* TaWS<sub>4</sub> (P-6m2, No. 187): rev-vdW-DF2 theoretical density 7.318 g/cc, mean nearest-neighbor separation 2.445 Å, lattice parameter a 3.244 Å, length of lattice vector c 12.27 Å, average nearest-neighbor distance at the 3-coordinate S site 2.445 Å
* NbMo<sub>3</sub> (P-1, No. 2): GGA-PBEsol theoretical density 10.01 g/cc, mean nearest-neighbor separation 2.719 Å, lattice parameter a 5.245 Å, unit-cell edge length b 5.248 Å, length of lattice vector c 5.463 Å
* NbO<sub>2</sub> (niobium(IV) oxide) (Pa-3, No. 205): LDA theoretical density 6.657 g/cc, mean nearest-neighbor separation 2.042 Å, lattice parameter a 4.995 Å, average nearest-neighbor distance at the 6-coordinate Nb site 2.042 Å; vs measured: NbO2 (I41/a): density 5.9 g/cm³ (single crystal, 293 K)
* WAg (Pm-3m): r²SCAN theoretical density 14.87 g/cc, mean nearest-neighbor separation 2.766 Å, lattice parameter a 3.194 Å, average nearest-neighbor distance at the 8-coordinate W site 2.766 Å
* Pt<sub>3</sub>Cu<sub>3</sub>SnSb (Pmm2, No. 25): GGA-PBE theoretical density 13.18 g/cc, mean nearest-neighbor separation 2.703 Å, lattice parameter a 4.476 Å, unit-cell edge length b 5.935 Å, length of lattice vector c 4.820 Å, average nearest-neighbor distance at the 12-coordinate Cu site 2.815 Å
* ordered SnSe<sub>0.5</sub>Te<sub>0.5</sub> (Pmn2<sub>1</sub>, No. 31): r2SCAN+rVV10 theoretical density 6.172 g/cc, mean nearest-neighbor separation 2.848 Å, lattice parameter a 4.269 Å, unit-cell edge length b 11.84 Å, length of lattice vector c 4.726 Å, average nearest-neighbor distance at the 3-coordinate Sn site 2.872 Å
* Cu4InBi (P-6m2): GGA-PBEsol theoretical density 9.856 g/cc, mean nearest-neighbor separation 2.560 Å, lattice parameter a 4.503 Å, length of lattice vector c 5.545 Å, mean radius of the first coordination shell around the copper site 2.793 Å
* Sr<sub>2</sub>ZrSnO<sub>6</sub> (Pmm2, No. 25): GGA-PBEsol theoretical density 5.795 g/cc, mean nearest-neighbor separation 2.186 Å, lattice parameter a 4.107 Å, unit-cell edge length b 8.155 Å, length of lattice vector c 4.117 Å, average nearest-neighbor distance at the 5-coordinate Sn site 2.038 Å